Calculated properties

| Formula | Space group | Theory | Remark | Result |
|---|---|---|---|---|
| Mg2CdSe3 | Cc | r²SCAN | signs depend on the cell's orientation | second-harmonic coefficient (d33) -10.8 pm/V; second-harmonic coefficient (d12) -7.43 pm/V; second-harmonic coefficient (d11) 7.30 pm/V; second-harmonic coefficient (d32) 5.29 pm/V; second-harmonic coefficient (d31) 5.10 pm/V; second-harmonic coefficient (d13) 0.13 pm/V |
| Ga3AsS3 | #8 | r²SCAN | signs depend on the cell's orientation | second-harmonic coefficient (d11) 35.2 pm/V; second-harmonic coefficient (d32) -15.8 pm/V; second-harmonic coefficient (d13) -15.2 pm/V; second-harmonic coefficient (d31) 14.2 pm/V; second-harmonic coefficient (d33) 12.5 pm/V; second-harmonic coefficient (d12) 2.19 pm/V |
| sillenite bismuth silicon oxide | - | r²SCAN | signs depend on the cell's orientation | second-harmonic coefficient (d14) -4.83 pm/V |
| Ca2GeP2 | #36 | r²SCAN | signs depend on the cell's orientation | second-harmonic coefficient (d33) 96.4 pm/V; second-harmonic coefficient (d31) 21.0 pm/V; second-harmonic coefficient (d32) 18.8 pm/V |